DFT results

Ta₃Mo in No. 225, Ta_Mo×, in the tantalum-rich limit, using a cell of 32 atoms
functional: DFT (PBEsol)
E_form: 0.0 eV

Ga₂Al₆As₅Sb₃ in No. 8, v_Sb× (site 1 of 3), 48-atom supercell, elemental reference states
functional: MACE-MPA-0 (machine-learned potential)
E_form: 2.3 eV

Mo₃VS₃Te₅ in No. 1, Bi_Mo (site 1 of 3), 1 in every 6 substituted
functional: PET-OMat-S (machine-learned potential)
remark: doubtful: it includes the strain energy of another functional's geometry
ΔE_sub: 3.6 eV

Sc4SbTe3 in Pmm2
functional: PET-OMat-S (machine-learned potential)
volume per atom: 26 Å3/atom

Cu2SnTe2S in Cc
functional: DFT (r2SCAN)
alloy formation enthalpy from the Cc parent compounds Cu₂SnS₃ and Cu₂SnTe₃: 19.79 meV atom⁻¹

HfS₃ in No. 11, Bi_S (site 3 of 3), 1 in every 24 substituted
functional: PET-OMat-S+D3(BJ) (machine-learned potential)
ΔE_sub: 4.3 eV

Co₃PtPd₂, (100) surface slab, thickness ≈ 11 Å, indices referred to the ordered cell, Cu substituted for the outermost Pd
functional: DFT (r2SCAN)
calculated energy band gap: 0.0 eV

WGeAs in No. 12, (0 1 0) surface plane, 6.5-Å-thick slab
functional: DFT (PBEsol)
specific surface energy: 1.9 J/m^2

Ti₂Si₃ in No. 194, v_Ti×, in the silicon-rich limit, using a cell of 40 atoms
functional: mBEEF
remark: doubtful: it includes the strain energy of another functional's geometry
E_form: 2.3 eV

Hf₃NbAl₈ in No. 8, Zn_Al (site 2 of 4), 1 in every 24 substituted
functional: WC
remark: doubtful: it includes the strain energy of another functional's geometry
ΔE_sub: -0.4 eV

MgHf2Zr in P4mm, In substituting for Mg, 1 in 9
functional: optB86b-vdW
DOS within ~0.4 eV of EF: 0.933 states/eV per atom

HfAgAu7 in Fmm2
functional: DFT (r2SCAN)
remark: doubtful: the cell and its end members may not have kept one structure
alloy formation enthalpy from the I4/mmm parent compounds HfAu₈ and HfAg₈: -21.22 meV atom⁻¹

ordered GeS₀.₂₅Te₀.₇₅ in No. 8, I_Te (site 1 of 4), 1 in every 12 substituted
functional: LAK
remark: doubtful: it includes the strain energy of another functional's geometry
ΔE_sub: 1.0 eV

delta-SrSiO₃, Lu_Sr (site 3 of 3), 1 in every 6 substituted
functional: DFT (PBEsol)
ΔE_sub: 1.8 eV

Ba₂SiSSe₃ in No. 11
functional: DFT (PBEsol)
bulk modulus K: 28 GPa

Rh₂Au₃Zn₄ in No. 164, (101̄0) surface plane, 14.8-Å-thick slab
functional: hybrid DFT (HSE06)
work function φ: 4.6 eV

SrRuP in No. 129, (1 0 0) surface plane, 4.0-Å-thick slab
functional: DFT (r2SCAN)
calculated energy band gap: 0.0 eV

NiF₄ in No. 2, Cl_F (3-fold site), 1 in every 28 substituted
functional: PBEsol+DMFT
largest long-lived d-shell local moment in the paramagnetic state: 1.934 μ_B
highest instantaneous on-site magnetic moment of the d electrons: 1.951 μ_B

Hf₄Ti₂CN₅ in No. 156, v_Hf× (site 4 of 4), supercell of 48 atoms
functional: DFT (PBEsol)
DOS within ~0.4 eV of EF: 0.293 states/eV per atom

Pt₂CoNi₃Cu₆ in No. 8
functional: DFT (r2SCAN)
volume per atom: 12 Å3/atom

NaLi₂CrO₄ in No. 121, (1 0 0) surface plane, 7.5-Å-thick slab
functional: DFT (r2SCAN)
specific surface energy: 0.8 J/m^2

SrTiP₂O₈ in No. 15, Cl_O (site 4 of 4), Cl doping level: 6.25%
functional: B3LYP
total spin moment ms of the cell: 1 μ_B
maximum atom-resolved spin moment: 0.771 μ_B

SrCo2Ga5 in Immm, neutral Ga vacancy (8-fold site), 32-atom cell
functional: DFT (r2SCAN)
DOS within ~0.4 eV of EF: 0.605 states/eV per atom

Cu₄Zn₃ in No. 139, Ga_Zn (next to 6 Cu and 8 Zn), 1 in every 15 substituted
functional: DFT (r2SCAN)
lattice parameter a: 2.965 Å
c-axis length: 19.77 Å
average of the 14 shortest interatomic distances from the doping site: 2.745 Å
ΔV/V (per-atom volumes): 0.387 %